## rhombohedral double perovskite Ba2BiO6Ta, Rb on the Ba site, substitution level 1/6
M06-SX results
remark: doubtful
net spin moment of the cell: 1 μB

## antifluorite Mg2Si, Se on the Si site, substitution level 1/16
DD-r2SCANH results
remark: doubtful
net spin moment of the cell: 0.000 μB

## HgK2Se4Sn (I-42m, tetragonal), neutral vacant Hg site, 32-atom simulation cell
SCAN+rVV10 results
net spin moment of the cell: 2 μB
largest spin moment on one atom: 0.301 μB

## Hf3S7SeZr (P3m1, trigonal), P on the S site (site 1 of 7), substitution level 1/28
vdW-DF results
remark: doubtful
net spin moment of the cell: 0.000 μB
largest spin moment on one atom: 0.000 μB

## Nb3Sb2Te5 (I-43m, cubic), Sn on the Sb site, substitution level 1/8
r2SCAN+rVV10 results
net spin moment of the cell: 1 μB
largest spin moment on one atom: 0.169 μB

## Ag2As2BaCa (P-3m1, trigonal), Pb on the Ag site, substitution level 1/8
r2SCAN+rVV10 results
remark: doubtful: the moment doesn't fit the electron count, so bands are partly filled on this k-mesh
net spin moment of the cell: 0.750 μB
largest spin moment on one atom: 0.122 μB

## Ge2Li4N6Sr3 (C2/m, monoclinic), neutral vacant Ge site, 45-atom simulation cell
r2SCAN+D3(BJ)-ATM results
net spin moment of the cell: 3.965 μB
largest spin moment on one atom: 0.831 μB

## Al2O3 (Pm), N substituting for O (site 8 of 9), 1 in 18
PBEsol results
net spin moment of the cell: 1 μB
largest spin moment on one atom: 0.582 μB

## CMgN2 (R-3m, rhombohedral), Na on the Mg site, substitution level 1/16
LC-ωPBE results
remark: doubtful
net spin moment of the cell: 1 μB

## Ba2CaO6U (P2_1/c, monoclinic), neutral vacant U site, 40-atom simulation cell
PBEsol results
net spin moment of the cell: 6 μB
largest spin moment on one atom: 0.933 μB

## n = 2 Ruddlesden–Popper O7Sr3Ti2, Hf on the Sr site (9-fold site), Hf doping level: 8.33%
PBEsol results
remark: doubtful: the moment doesn't fit the electron count, so bands are partly filled on this k-mesh
net spin moment of the cell: 0.890 μB
largest spin moment on one atom: 0.107 μB

## B2CuO5Ra (C2, monoclinic), Fe on the Cu site, substitution level 1/6
r2SCAN+rVV10 results
net spin moment of the cell: 9 μB
largest spin moment on one atom: 3.529 μB

## wurtzite AlN (P63mc), Mn substituting for Al, 1 in 36
PBEsol results
net spin moment of the cell: 4 μB
largest spin moment on one atom: 3.084 μB

## Cd3Hg3S5Te (P3m1), Al substituting for Hg (site 3 of 3), 1 in 9
PBEsol results
remark: doubtful
net spin moment of the cell: 0.311 μB
largest spin moment on one atom: 0.021 μB

## O5PPdSr (C2/c, monoclinic), Ir on the Pd site, substitution level 1/4
PBEsol results
remark: doubtful: two programs disagree under PBEsol
net spin moment of the cell: 0.926 μB
largest spin moment on one atom: 0.229 μB

## BrCl2MnRb (I4/mcm, tetragonal), neutral vacant Cl site, 30-atom simulation cell
HSE06 results
remark: doubtful
net spin moment of the cell: 0.495 μB
largest spin moment on one atom: 4.569 μB

## AgNCO (P21/m), Sn substituting for N, 1 in 8
LDA results
net spin moment of the cell: 1 μB
largest spin moment on one atom: 0.482 μB

## CoIr2Ni (I4/mmm, tetragonal), Zn on the Co site, Zn doping level: 20%
PBEsol results
remark: doubtful
net spin moment of the cell: 2.729 μB

## CrLaO8P2 (P-3, trigonal), Ge on the P site, substitution level 1/6
TASK results
net spin moment of the cell: 7.999 μB
largest spin moment on one atom: 2.859 μB

## Cr3GaSe8Zn2 (R-3m, rhombohedral), neutral vacant Se site (next to 2 Cr, 1 Ga and 1 Zn), 28-atom simulation cell
LDA results
remark: not the ground state; doubtful: the moment doesn't fit the electron count, so bands are partly filled on this k-mesh
net spin moment of the cell: 19.24 μB
largest spin moment on one atom: 3.705 μB

## FrRuF6 (R-3m), neutral F interstitial, 24-atom cell
r2SCAN results
net spin moment of the cell: 10 μB
largest spin moment on one atom: 1.840 μB

## wurtzite-derived Mg2N3P, Re on the Mg site, substitution level 1/16
PBEsol results
net spin moment of the cell: 3 μB

## AlGa2P3 (Cc, monoclinic), neutral vacant Al site, 48-atom simulation cell
HSE06 results
remark: doubtful
net spin moment of the cell: 3 μB

## Al4BGaN6 (P3, trigonal), neutral vacant Ga site, 72-atom simulation cell
PBEsol results
net spin moment of the cell: 3 μB
largest spin moment on one atom: 0.404 μB